First-principles data

When a single oxygen vacancy with an added NH unit near the amorphous HfO<sub>2</sub>/amorphous InGa<sub>3</sub>Zn<sub>2</sub>O<sub>8</sub> heterointerface (d<sub>int</sub> = 0.2 Å (in a-HfO<sub>2</sub>, from interface #1)) is calculated with HSE06 hybrid DFT (remark: one site in one model; the glass itself may hold the carrier; the passivant doesn't stay bonded at the defect; includes a wider rearrangement of the stack; this method missed its lab check), the (+4/+3) charge transition level above the a-InGa<sub>3</sub>Zn<sub>2</sub>O<sub>8</sub> VBM is 2.63 eV and the (+3/0) charge transition level above the a-InGa<sub>3</sub>Zn<sub>2</sub>O<sub>8</sub> VBM is 2.64 eV. When oxygen vacancy with incorporated sulfur near the interface between amorphous Al<sub>2</sub>O<sub>3</sub> and the amorphous InGa<sub>3</sub>Zn<sub>2</sub>O<sub>8</sub> beneath it (d<sub>int</sub> = 0.7 Å (in a-Al<sub>2</sub>O<sub>3</sub>, from interface #1)) is calculated with HISS (remark: one site in one model; the glass itself may hold the carrier; includes a wider rearrangement of the stack; an unsure charge correction; its depth differs with its charge; the same calculation in HSE06 missed its lab check), the (+2/0) charge transition level above the a-InGa<sub>3</sub>Zn<sub>2</sub>O<sub>8</sub> VBM is 3.43 eV.